## TiF2 [Pnma]
hybrid DFT (HSE06) results
calculated smallest direct gap: 2.38 eV

## Bi<sub>4</sub>Ge<sub>5</sub>O<sub>14</sub>(CO<sub>4</sub>) [Pm, no. 6]
r2SCANh results
calculated smallest direct gap: 4.42 eV
density: 6.25 g cm⁻³
E<sub>hull</sub> (compound itself excluded from the hull): 80 meV atom⁻¹

## HfGeSe<sub>3</sub> [Pnma, no. 62]
hybrid DFT (HSE06) results
calculated smallest direct gap: 1.33 eV
calculated band-gap energy (incl. SOC): 1.27 eV

## antifluorite Mg<sub>2</sub>Sn
hybrid DFT (HSE06) results
calculated smallest direct gap: 2.12 eV
calculated band-gap energy (incl. SOC): 0.00 eV
observed: smallest direct gap 1.2 eV, band gap 0.33 eV (0 K, indirect)

## V<sub>3</sub>(PO<sub>4</sub>)<sub>2</sub> [Cmce, no. 64]
hybrid DFT (HSE06) results
calculated smallest direct gap: 3.59 eV
density: 4.25 g cm⁻³
E<sub>hull</sub> (compound itself excluded from the hull): 44 meV atom⁻¹

## Ca<sub>3</sub>CrO<sub>5</sub> [P4/nmm, no. 129]
r2SCAN+U results
calculated smallest direct gap: 1.98 eV

## Nd<sub>3</sub>InSe<sub>6</sub> [P2<sub>1</sub>2<sub>1</sub>2, no. 18]
hybrid DFT (HSE06) results
remark: 4f levels left out
calculated smallest direct gap: 1.32 eV
calculated band-gap energy (incl. SOC): 1.21 eV

## Ca<sub>2</sub>Zn<sub>2</sub>ThSi<sub>3</sub>O<sub>12</sub> [I4<sub>1</sub>/acd, no. 142]
hybrid DFT (HSE06) results
calculated smallest direct gap: 5.28 eV

## Al<sub>4</sub>SiO<sub>8</sub> [C2/m, no. 12]
DFT (r2SCAN) results
calculated smallest direct gap: 5.58 eV
observed: Al4SiO8 (mullite, Pbam): band gap 7.7 eV (single crystal, electron energy loss)

## Ba2TiO4 [Fmm2]
hybrid DFT (HSE06) results
calculated smallest direct gap: 3.82 eV
calculated band-gap energy (incl. SOC): 3.62 eV

## Ba4LaAsS4 [I4/m]
hybrid DFT (HSE06) results
calculated smallest direct gap: 1.51 eV
calculated band-gap energy (incl. SOC): 1.49 eV

## LaBiAl<sub>2</sub>O<sub>6</sub> [R3, no. 146]
hybrid DFT (HSE06) results
calculated smallest direct gap: 4.82 eV
calculated band-gap energy (incl. SOC): 4.09 eV
density: 7.59 g cm⁻³
E<sub>hull</sub> (compound itself excluded from the hull): 45 meV atom⁻¹